Computed values

BaMg2Si2 (I4/mmm)
functional: DFT-r2SCAN
integrated solar absorptance A_sol of an optically flat surface: 55 %
LSPR quality factor −ε′/ε″ (λ = 300 nm): 0.21
power reflection coefficient at 300 nm: 52 %
visible light transmittance of a film 10 nm thick: 23 %
difference in reflectivity between polarization directions at a wavelength of 300 nm: 21 points

Sn2SbTe (R-3m, no. 166)
functional: DFT-r2SCAN
integrated solar absorptance A_sol of an optically flat surface: 26 %
LSPR quality factor −ε′/ε″ (λ = 250 nm): 1.09
power reflection coefficient at 250 nm: 52 %
visible light transmittance of a film 10 nm thick: 12 %
difference in reflectivity between polarization directions at a wavelength of 250 nm: 6 points

Mg4Hg2In2Te (I4/mmm, no. 139)
functional: DFT-r2SCAN
integrated solar absorptance A_sol of an optically flat surface: 19 %
LSPR quality factor −ε′/ε″ (λ = 800 nm): 0.75
power reflection coefficient at 800 nm: 83 %
visible light transmittance of a film 10 nm thick: 22 %

MgIr2Al2 (I4/mmm, no. 139)
functional: r2SCAN+rVV10
integrated solar absorptance A_sol of an optically flat surface: 49 %
ω_p,mid/ω_p,max (principal values): 1
mean absorption cross section per unit volume of a small sphere in water at wavelengths from 400 to 700 nm: 12.8 μm² per μm³

MgTe3 (Im-3m, no. 229)
functional: r2SCAN+rVV10
integrated solar absorptance A_sol of an optically flat surface: 17 %
LSPR quality factor −ε′/ε″ (λ = 633 nm): 7.33
power reflection coefficient at 633 nm: 93 %
visible light transmittance of a film 10 nm thick: 71 %
difference in reflectivity between polarization directions at a wavelength of 633 nm: 0 points

BiNbS2 (P-6m2, no. 187)
functional: r2SCAN+rVV10
integrated solar absorptance A_sol of an optically flat surface: 47 %
LSPR quality factor −ε′/ε″ (λ = 633 nm): 0.02
power reflection coefficient at 633 nm: 46 %

LiGe (P4/mmm, no. 123)
functional: DFT-r2SCAN
integrated solar absorptance A_sol of an optically flat surface: 16 %
LSPR quality factor −ε′/ε″ (λ = 633 nm): 2.09
power reflection coefficient at 633 nm: 87 %
visible light transmittance of a film 10 nm thick: 26 %
difference in reflectivity between polarization directions at a wavelength of 633 nm: 0 points
ω_p,mid/ω_p,max (principal values): 1

Sr2Mg17 (R-3m, no. 166)
functional: DFT-r2SCAN
integrated solar absorptance A_sol of an optically flat surface: 19 %
LSPR quality factor −ε′/ε″ (λ = 350 nm): 2.99
power reflection coefficient at 350 nm: 82 %
visible light transmittance of a film 10 nm thick: 24 %
difference in reflectivity between polarization directions at a wavelength of 350 nm: 2 points
ω_p,mid/ω_p,max (principal values): 0.93

PdSn4 (Im-3m)
functional: DFT-r2SCAN
integrated solar absorptance A_sol of an optically flat surface: 16 %
LSPR quality factor −ε′/ε″ (λ = 532 nm): 1.61
power reflection coefficient at 532 nm: 78 %
visible light transmittance of a film 10 nm thick: 29 %
difference in reflectivity between polarization directions at a wavelength of 532 nm: 0 points
ω_p,mid/ω_p,max (principal values): 1

BaSb3 (C2/m, no. 12)
functional: r2SCAN+rVV10
integrated solar absorptance A_sol of an optically flat surface: 57 %
LSPR quality factor −ε′/ε″ (λ = 633 nm): 0.00
power reflection coefficient at 633 nm: 45 %
visible light transmittance of a film 10 nm thick: 23 %
difference in reflectivity between polarization directions at a wavelength of 633 nm: 11 points
ω_p,mid/ω_p,max (principal values): 0.67

Sc2SnP (R-3m, no. 166)
functional: DFT-r2SCAN
integrated solar absorptance A_sol of an optically flat surface: 47 %
LSPR quality factor −ε′/ε″ (λ = 633 nm): 0.00
power reflection coefficient at 633 nm: 50 %
visible light transmittance of a film 10 nm thick: 31 %
difference in reflectivity between polarization directions at a wavelength of 633 nm: 15 points
ω_p,mid/ω_p,max (principal values): 1

MgNbPt (F-43m, no. 216)
functional: DFT-r2SCAN
integrated solar absorptance A_sol of an optically flat surface: 46 %
LSPR quality factor −ε′/ε″ (λ = 633 nm): 0.00
power reflection coefficient at 633 nm: 63 %
visible light transmittance of a film 10 nm thick: 13 %

ordered Mg0.625Hg0.375 (P63/mcm, no. 193)
functional: DFT-r2SCAN
integrated solar absorptance A_sol of an optically flat surface: 19 %
LSPR quality factor −ε′/ε″ (λ = 633 nm): 1.17
power reflection coefficient at 633 nm: 79 %
visible light transmittance of a film 10 nm thick: 18 %
difference in reflectivity between polarization directions at a wavelength of 633 nm: 2 points
ω_p,mid/ω_p,max (principal values): 0.90

ordered Rb0.5K0.5Sn2 (F-43m, no. 216)
functional: DFT-r2SCAN
integrated solar absorptance A_sol of an optically flat surface: 13 %
LSPR quality factor −ε′/ε″ (λ = 555 nm): 3.74
power reflection coefficient at 555 nm: 87 %
visible light transmittance of a film 10 nm thick: 54 %
difference in reflectivity between polarization directions at a wavelength of 555 nm: 0 points
ω_p,mid/ω_p,max (principal values): 1

Pt2Al3Si (Pn-3m, no. 224)
functional: DFT-r2SCAN
integrated solar absorptance A_sol of an optically flat surface: 26 %
LSPR quality factor −ε′/ε″ (λ = 633 nm): 2.41
power reflection coefficient at 633 nm: 82 %
visible light transmittance of a film 10 nm thick: 60 %
difference in reflectivity between polarization directions at a wavelength of 633 nm: 0 points
ω_p,mid/ω_p,max (principal values): 1

antiperovskite Y3SnC
functional: DFT-r2SCAN
integrated solar absorptance A_sol of an optically flat surface: 56 %
LSPR quality factor −ε′/ε″ (λ = 450 nm): 0.00
power reflection coefficient at 450 nm: 37 %
difference in reflectivity between polarization directions at a wavelength of 450 nm: 0 points

Zr4CN2S2 (R-3m), wavelength: 633, thickness: 10
functional: DFT-PBE
integrated solar absorptance A_sol of an optically flat surface: 60 %
visible light transmittance of a 10 nm thick film: 51 %
energy width of the hyperbolic regime: 0.59 eV

hafnium silicon selenide (P4/nmm, no. 129)
functional: r2SCAN+rVV10
integrated solar absorptance A_sol of an optically flat surface: 53 %
LSPR quality factor −ε′/ε″ (λ = 633 nm): 0.00
power reflection coefficient at 633 nm: 38 %
visible light transmittance of a 10 nm thick film: 35 %

CaGaSn (Pnma)
functional: DFT-r2SCAN
integrated solar absorptance A_sol of an optically flat surface: 41 %
LSPR quality factor −ε′/ε″ (λ = 350 nm): 0.56
power reflection coefficient at 350 nm: 61 %
visible light transmittance of a film 10 nm thick: 20 %
difference in reflectivity between polarization directions at a wavelength of 350 nm: 11 points
ω_p,mid/ω_p,max (principal values): 0.89

Sc3CSb (Pm-3m, no. 221)
functional: DFT-r2SCAN
integrated solar absorptance A_sol of an optically flat surface: 54 %
LSPR quality factor −ε′/ε″ (λ = 633 nm): 0.00
power reflection coefficient at 633 nm: 36 %
difference in reflectivity between polarization directions at a wavelength of 633 nm: 0 points
ω_p,mid/ω_p,max (principal values): 1

PbBi2Te2 (P-3m1, no. 164), wavelength: 350, thickness: 10
functional: DFT-PBEsol
integrated solar absorptance A_sol of an optically flat surface: 27 %
visible light transmittance of a film 10 nm thick: 10 %
energy width of the hyperbolic regime: 0.00 eV
difference in reflectivity between polarization directions at a wavelength of 350 nm: 1 points

TlNbS2 (P-6m2, no. 187)
functional: r2SCAN+rVV10
integrated solar absorptance A_sol of an optically flat surface: 60 %
LSPR quality factor −ε′/ε″ (λ = 633 nm): 0.00
power reflection coefficient at 633 nm: 35 %

OsO2Cl (P4/mmm, no. 123)
functional: DFT-r2SCAN
integrated solar absorptance A_sol of an optically flat surface: 20 %
visible light transmittance of a film 20 nm thick: 41 %

SrPdHg2 (Cmcm)
functional: DFT-r2SCAN
integrated solar absorptance A_sol of an optically flat surface: 36 %
LSPR quality factor −ε′/ε″ (λ = 532 nm): 0.61
power reflection coefficient at 532 nm: 61 %
visible light transmittance of a film 10 nm thick: 31 %
difference in reflectivity between polarization directions at a wavelength of 532 nm: 8 points

CaGaSi (P-6m2, no. 187)
functional: DFT-r2SCAN
integrated solar absorptance A_sol of an optically flat surface: 54 %
LSPR quality factor −ε′/ε″ (λ = 633 nm): 0.00
power reflection coefficient at 633 nm: 27 %
visible light transmittance of a film 10 nm thick: 43 %
difference in reflectivity between polarization directions at a wavelength of 633 nm: 5 points
ω_p,mid/ω_p,max (principal values): 1

ordered TaSe0.5S1.5 (P-3m1, no. 164)
functional: DFT-r2SCAN
integrated solar absorptance A_sol of an optically flat surface: 55 %
visible light transmittance of a film 200 nm thick: 0.0 %

2H-niobium disulfide
functional: DFT-r2SCAN
integrated solar absorptance A_sol of an optically flat surface: 68 %
LSPR quality factor −ε′/ε″ (λ = 633 nm): 0.00
power reflection coefficient at 633 nm: 24 %
visible light transmittance of a film 10 nm thick: 67 %

Sc2Al (P63/mmc, no. 194)
functional: DFT-r2SCAN
integrated solar absorptance A_sol of an optically flat surface: 47 %
LSPR quality factor −ε′/ε″ (λ = 633 nm): 0.14
power reflection coefficient at 633 nm: 50 %

SrMgGa3 (I-4m2, no. 119)
functional: DFT-r2SCAN
integrated solar absorptance A_sol of an optically flat surface: 42 %
LSPR quality factor −ε′/ε″ (λ = 300 nm): 0.94
power reflection coefficient at 300 nm: 65 %
visible light transmittance of a film 10 nm thick: 17 %

MgPdAl (Pnma, no. 62)
functional: DFT-r2SCAN
integrated solar absorptance A_sol of an optically flat surface: 27 %
LSPR quality factor −ε′/ε″ (λ = 633 nm): 1.08
power reflection coefficient at 633 nm: 74 %
visible light transmittance of a film 10 nm thick: 32 %
difference in reflectivity between polarization directions at a wavelength of 633 nm: 4 points

Ta2P (Pnnm, no. 58)
functional: DFT-r2SCAN
integrated solar absorptance A_sol of an optically flat surface: 41 %
LSPR quality factor −ε′/ε″ (λ = 633 nm): 0.03
power reflection coefficient at 633 nm: 56 %
visible light transmittance of a film 10 nm thick: 22 %
difference in reflectivity between polarization directions at a wavelength of 633 nm: 5 points
ω_p,mid/ω_p,max (principal values): 0.78

Cr3Si-type Ti3Hg
functional: DFT-r2SCAN
integrated solar absorptance A_sol of an optically flat surface: 35 %
LSPR quality factor −ε′/ε″ (λ = 633 nm): 0.43
power reflection coefficient at 633 nm: 64 %
visible light transmittance of a film 10 nm thick: 26 %
difference in reflectivity between polarization directions at a wavelength of 633 nm: 0 points
average interband ε_2 from 800 to 2500 nm: 63.2